Computed values

| Crystal | Case | Theory | Remark | Result |
|---|---|---|---|---|
| nitrogen dangling bond with three Ga neighbours plus an added F atom, near the interface of SiO₂ grown on the polar faces of GaN | 1.1 Å inside GaN from interface 2, SiO₂/GaN on the (000-1) N face | r²SCAN | one site in one model; the site was built around H, so may be tight; a lower structure may be missing; not checked against measurements | E_pass (vs. F₂ molecules, EF at GaN midgap, exothermic if negative) -1.38 eV; HF-based passivation reaction energy with 1/2 H₂ by-product (negative if exothermic), Fermi energy at mid-gap of GaN 1.44 eV |
| Sn_Ga-F complex near the a-HfO₂/a-InGaZnO₄ interface | 2.9 Å deep in a-InGaZnO₄, measured from interface 1 | HSE06 | one site in one model; its depth differs with its charge; not checked against measurements | ΔE_pass relative to F₂ molecules, EF at mid-gap of a-InGaZnO₄ (negative = exothermic) -1.86 eV; defect passivation energy using HF precursor, 1/2 H₂ released, mid-gap Fermi level of amorphous InGaZnO₄ (negative = energy released) 1.04 eV |
| an O vacancy with added 2 F near the interface of monoclinic HfO2(001) on amorphous SiO2 | 0.5 Å into the monoclinic HfO2 from interface 2 | HSE06 | one site in one model; includes a wider rearrangement of the stack; not checked against measurements | passivation reaction energy (negative if exothermic) exchanging atoms with F2 molecules (Fermi level at mid-gap of monoclinic HfO2) -10.05 eV; passivation reaction energy (negative if exothermic) from 2 HF, releasing H2 (Fermi level at mid-gap of monoclinic HfO2) -4.24 eV |
| V_O–F complex near the interface of SiO₂ with Si(001), model 3 | 1.8 Å deep in a-SiO₂, measured from interface 1 | HSE06 | one site in one model; not checked against measurements | energy of passivation with F₂ molecules as the source or sink of atoms (EF midway between the Si VBM and CBM, negative if exothermic) -3.69 eV; ΔE_pass (from HF, 1/2 H₂ released, EF at Si midgap, negative if exothermic) -0.78 eV |
| Si dangling bond (backed by two Si and one O) with added F near the interface of Al-doped HfO2/SiO2 on Si(001) | bottom interface Si(001)/SiO₂, no. 4, 0.5 Å on the Si side | HISS | one site in one model; the site was built around H, so may be tight; a lower structure may be missing; not checked against measurements | energy of passivation with F₂ molecules as the source or sink of atoms (EF midway between the Si VBM and CBM, negative if exothermic) -5.70 eV; ΔE_pass (from HF, 1/2 H₂ released, EF at Si midgap, negative if exothermic) -2.66 eV |
| O vacancy with added 2 F near the interface of SiO2 on Si0.75Ge0.25(001) strained to Si | 5.6 Å deep in a-SiO₂, measured from interface 1 | HISS | one site in one model; its depth differs with its charge; not checked against measurements | E_pass (vs. F₂ molecules, EF at Si₀.₇₅Ge₀.₂₅ midgap, exothermic if negative) -10.31 eV; passivation reaction energy (negative if exothermic) from 2 HF, releasing H2 (Fermi level at mid-gap of Si0.75Ge0.25) -4.23 eV |
| an O vacancy with added 2 F near the interface of amorphous Al2O3 on β-Ga2O3(-201) | 0.7 Å into the amorphous Al2O3 from interface 2 | HISS | one site in one model; a lower structure may be missing; includes a wider rearrangement of the stack; not checked against measurements | passivation reaction energy (negative if exothermic) exchanging atoms with F2 molecules (Fermi level at mid-gap of β-Ga2O3) -6.53 eV; passivation reaction energy (negative if exothermic) from 2 HF, releasing H2 (Fermi level at mid-gap of β-Ga2O3) -0.45 eV |